Simulation summary

Task: estimate the r2SCAN+rVV10 result for HfK2O3 (space group P63/mcm, hexagonal).
Answer: frequency of the softest optical mode at the Brillouin-zone center 41 1/cm and highest phonon frequency at Γ with the non-analytical term correction 645 1/cm

Q: What does r2SCAN+rVV10 give for CuSe2TeThTl (space group Cmcm, orthorhombic)?
A: The frequency of the softest optical mode at the Brillouin-zone center is 18 1/cm and the highest phonon frequency at Γ with the non-analytical term correction is 198 1/cm.